DFT results

[PBE0-D3(BJ)] gaseous Hf(NMe2)4(OMe2): shortest Hf-N distance, centre to ligand = 2.048 Å, longest hafnium-nitrogen distance from centre to ligand = 2.062 Å, Hf-O bond length (central atom to ligand) = 2.504 Å, IAO charge on the central Hf = 1.37 e, Bader charge of the central Hf atom = 2.49 e